{"formula": "Si(111)-H surface", "case": "reaction Si3H8(g) + H* → SiH3* + Si2H6(g) (exchange with a surface group; the molecule's Si atom gives one of its own H atoms to the leaving group, and takes the surface's) at a surface Si atom, 1.15 nm² slab cell", "xc": "transition-state theory on r2SCAN+rVV10", "remark": "not checked against measurements; a higher saddle may lie on the way", "lg(r/s⁻¹) per free surface site, gas → TS, 1 Torr, 400 °C": -10.3, "lg(r/s⁻¹) per free surface site, gas → TS, 1 Torr, 600 °C": -7.5, "lg(r/s⁻¹) per free surface site, gas → TS, 1 Torr, 800 °C": -5.7, "lg(r/s⁻¹) per free surface site, gas → TS, 1 Torr, 1000 °C": -4.5, "log₁₀ of the first-order rate constant for reaction from the adsorbed state, in s⁻¹, at 400 °C": -0.9, "log₁₀ of the first-order rate constant for reaction from the adsorbed state, in s⁻¹, at 600 °C": 2.1}
{"formula": "aqueous cleavage of the Si-H bond of Si(SiH3)(NH2)(OH)-H (a cluster model of silicon with nitrogen) by water", "case": "microsolvated by 3 additional waters, in pure water, associative channel", "xc": "LC-ωPBE-D3(BJ)/SMD//B3LYP-D4", "remark": "this method missed its lab check; probably overstates the barrier, as another protonated group would leave first", "effective activation Gibbs energy at 25 °C (maximum rise above the lowest preceding minimum, reactants included) [kJ/mol]": 82.5, "common logarithm of the transition-state theory (TST) rate per bond per second in pure water at 25 °C": -1.7}
{"formula": "the reaction AlI3* → AlI2* + I* on Al-terminated θ-CuAl2(001) precovered with 21.9 Cu per nm²", "case": "1.46 nm² cell", "xc": "rev-vdW-DF2", "remark": "this method missed its lab check on clean surfaces' barriers; the layer has a lower arrangement that the search missed; the surface itself rearranges; the layer rearranges into a lower form than its reference; the layer is metastable; no saddle was found on the path; a reactant or product has no intact minimum; the clean surface's value is doubtful; further bonds break past the saddle", "change in peak energy of the proposed reaction pathway from the clean surface, both referenced to the gas phase [eV]": -0.60}
{"formula": "the gas-phase ion-pair formation e⁻ + SiHClBrI → SiClBrI⁺ + H⁻ + e⁻", "xc": "PBE0-D3(BJ)//ωB97X-D3(BJ)", "remark": "not checked against measurements", "reaction threshold energy from thermochemistry at 0 K [eV]": 10.52}
{"formula": "titanium disilicide (TiSi₂)", "sg": "Fddd", "case": "Si-site Al, a < b < c axis setting", "xc": "RPBE", "remark": "not checked against measurements", "formation energy above that of the most favorable Al site, at the Ti-rich extreme where the formation energy of a native defect falls to zero [eV]": 0.00, "formation energy above that of the most favorable Al site, at the Si-rich extreme where the formation energy of a native defect falls to zero [eV]": 1.72, "formation energy above that of the most favorable Al site, for chemical potentials at the middle of their allowed range [eV]": 0.00}
{"formula": "adsorbate-free Ru(0001)", "case": "N atom (bonded to 2 C, and to Ru of the surface) of intact adsorbed pyridine, θ = 0.99 nm⁻²", "xc": "r2SCAN+rVV10", "d(N–C) [Å]": 1.38, "nitrogen–ruthenium bond distance to the surface [Å]": 2.08, "height h above the top non-H atom of the adsorbate-free slab [Å]": 2.1}
{"formula": "4H-silicon carbide", "case": "Si-site Co, 4H polytype, charge -2, spin 3/2, on the hexagonal site of Si, about C3v symmetry, nucleus: Si with 4 C at 1.82 to 1.91 Å, 3.07 Å from the atom with the most spin, mean of 3 alike", "xc": "HSE", "remark": "the isotropic part lacks core polarization", "²⁹Si A-tensor principal component of least magnitude [MHz]": -2.95, "²⁹Si A-tensor principal component of second-largest magnitude [MHz]": -3.46, "²⁹Si principal hyperfine coupling constant of largest magnitude [MHz]": -4.79}
{"formula": "SiO₂ in non-crystalline form", "case": "one CO molecule, in the ring of 8 Si and 8 O atoms forming one cell's bottleneck, centred 2.08 Å from the nearest atom of the undisturbed network, closest approach 2.57 Å (O to O)", "xc": "transition-state theory on r2SCAN+rVV10", "remark": "not checked against measurements; a learned potential made the glass; uncertain by an order of magnitude or more; a real film may be far more permeable", "log₁₀ gas permeability in mol·m/(m²·s·Pa), that cell, dilute limit, 25 °C": -30.5, "log₁₀ gas permeability in mol·m/(m²·s·Pa), that cell, dilute limit, 200 °C": -25.0, "log₁₀ gas permeability in mol·m/(m²·s·Pa), that cell, dilute limit, 400 °C": -22.1, "log₁₀ gas permeability in mol·m/(m²·s·Pa), that cell, dilute limit, 900 °C": -19.1}